{"compound": "AcAs4RbRh4(001)", "space_group": "No. 123", "method": "r2SCAN+rVV10", "vacuum work function [eV]": 1.4}